First-principles data

## ZrHf4C5 (space group R-3m, no. 166), (0001) biaxial strain, ε = -1.5%
DFT-PBEsol results
mean atomic volume: 12.1 Å³ per atom

## Ge3SiO8 (space group Cmmm, no. 65)
DFT-PBE results
mean atomic volume: 9.3 Å³ per atom

## SnSiGe2 (space group P3m1, no. 156), uniaxially strained by +3% along [11-20]
PET-OMat-S (machine-learned potential) results
mean atomic volume: 26.5 Å³ per atom

## Cu3SSe2 (space group Cmcm, no. 63)
DFT-PBE results
mean atomic volume: 19.0 Å³ per atom